[r2SCAN+D3(BJ)] Bi2InSb3Te9 (space group P3m1), Cd dopant on a Bi site (site 1 of 2), 1 out of 6: energy of substitution = 0.14 eV
[PBEsol] rhombohedral CdSnO3, P dopant on a Sn site, 1 out of 8: energy of substitution = -0.19 eV
[HSE06] Ta2GaC MAX phase (space group P63/mmc), Sc dopant on a Ta site, 1 out of 16: energy of substitution = -0.68 eV
[r2SCAN+SOC] monoclinic Nb6C5, In dopant on a Nb site (site 1 of 2), 1 out of 18 (remark: doubtful: it includes the strain energy of another functional's geometry): energy of substitution = 4.52 eV
[WC] Hf3TiO8 (hafnium titanium oxide) (space group P-43m), F dopant on an O site (3-fold site), 1 out of 16 (remark: doubtful: it includes the strain energy of another functional's geometry): energy of substitution = 0.94 eV
[MACE-MPA-0 (machine-learned potential)] Ba-Pt compound BaPt3 (space group C2/m), Hf dopant on a Ba site (20-fold site), 1 out of 9: energy of substitution = 1.04 eV
[LDA] Ni-Al compound Ni5Al3 (space group Cmmm), Pt dopant on a Ni site (next to 6 Al and 7 Ni), 1 out of 20 (remark: doubtful: it includes the strain energy of another functional's geometry): energy of substitution = -0.51 eV
[SOGGA11] Y5Sb3 (yttrium antimonide) (space group P63/mcm), La dopant on an Y site (15-fold site), 1 out of 20: energy of substitution = 0.11 eV
[LDA] W2TiMoS8 (tungsten titanium molybdenum sulfide) (space group P3m1), Bi dopant on a Mo site, 1 out of 4 (remark: doubtful: it includes the strain energy of another functional's geometry): energy of substitution = 6.79 eV
[SOGGA11] Ca2YCu4Ge4 (calcium yttrium copper germanide) (space group C2/m), Hf dopant on a Ca site, 1 out of 6 (remark: doubtful: it includes the strain energy of another functional's geometry): energy of substitution = -0.23 eV
[SevenNet-l3i5 (machine-learned potential)] SnSi4CGe4 (space group I-4m2), P substituting for C, 1 in 5: energy of substitution = -2.99 eV
[r2SCAN] Cs2MgCdP2 (cesium magnesium cadmium phosphide) (space group P-4m2), Ag dopant on a Cd site, 1 out of 8: energy of substitution = 1.25 eV
[PET-MAD-S 1.6 (machine-learned potential)] KGeTe3 (space group P-1), Rb dopant on a K site, 1 out of 6: energy of substitution = -0.09 eV
[HSE06+D3(BJ)] PtTiNb2S8 (platinum titanium niobium sulfide) (space group P3m1), W dopant on a Nb site (site 2 of 2), 1 out of 8: energy of substitution = 1.97 eV
[HSE06] Ga3P2As (space group P3m1), In dopant on a Ga site (site 2 of 6), 1 out of 24 (remark: doubtful: it includes the strain energy of another functional's geometry): energy of substitution = 0.45 eV
[PBEsol] Mg-Hf-In compound Mg3HfIn4 (space group C2/m), Sn dopant on an In site, 1 out of 16: energy of substitution = -0.07 eV